CsPCl4 (C2/m) by r²SCAN+rVV10 -> exfoliation energy 6.0 meV/Å², exfoliation energy 19 meV/atom, exfoliation energy from a better stacking 8.8 meV/Å², layer ionisation energy 6.37 eV